We ran DFT (r2SCAN) on Zn₃PtMg₄ in P4/mmm, No. 123 and found that its DOS at EF with SOC is 0.31 per eV per atom and its E_coh (SOC) is 2.33 eV/atom.

When SnGe₄Te₅ in Immm, No. 71 is calculated with r²SCAN+rVV10, the DOS at EF with SOC is 0.005 per eV per atom.

We ran DFT (r2SCAN) on Au₂CuTe₄ in C2/m, No. 12 and found that its DOS at EF with SOC is 0.46 per eV per atom.

We ran r²SCAN+rVV10 on Bi₄SnIn₅ in P4/mmm, No. 123 and found that its DOS at EF with SOC is 0.49 per eV per atom.